First-principles data

| formula | symmetry | functional | remark | result |
|---|---|---|---|---|
| PrVO4 | I41/amd | r²SCAN | - | hole Fröhlich coupling constant 6.3; electron Fröhlich coupling constant 2.7 |
| Nb3Al2N | P4132 | r²SCAN | - | upper limit of the phonon spectrum 610 cm-1; average phonon frequency 283 cm-1; first-moment Debye temperature 542 K; largest gap in the phonon spectrum 84 cm-1; zero-point energy (ZPE) 52.6 meV/atom; isochoric specific heat capacity (298 K) 0.364 kJ/(kg K) |
| SrCa2V2O8 | R-3 | r²SCAN | - | volume per atom 13 Å3/atom |
| ordered Mg$_{0.5}$Hg$_{0.5}$Se | Cm, No. 8 | HSE06 with spin–orbit coupling | - | Seebeck coefficient at zero doping and 900 K with 1/τ(E) ∝ DOS(E) -797 uV/K |
| PtFeTi$_{2}$Sb$_{2}$ | I$\bar{4}$2d, No. 122 | r²SCAN | signs depend on the cell's orientation | Pockels tensor component r$_{63}$ (electronic part) 0.16 pm/V; Pockels tensor component r$_{41}$ (electronic part) 0.16 pm/V |
| Ti$_{3}$GeN | Cmcm, No. 63 | r²SCAN | - | T$_{c}$ assuming an effective Coulomb repulsion μ* of 0.10 0.29 K; T$_{c}$ assuming an effective Coulomb repulsion μ* of 0.16 0.00 K |
| Fe2ScSnO6 | P1 | r²SCAN+U and HSE06 | signs depend on the cell's orientation | piezoelectric stress coefficient e$_{11}$ 0.13 C m⁻²; piezoelectric stress coefficient e$_{12}$ -0.04 C m⁻²; piezoelectric stress coefficient e$_{13}$ 0.05 C m⁻²; piezoelectric stress coefficient e$_{14}$ -0.38 C m⁻²; piezoelectric stress coefficient e$_{15}$ 0.06 C m⁻²; piezoelectric stress coefficient e$_{16}$ -0.09 C m⁻² |
| VUO$_{5}$ | Pbcm, No. 57 | r²SCAN+U | - | isochoric specific heat capacity (298 K) 0.365 kJ/(kg K) |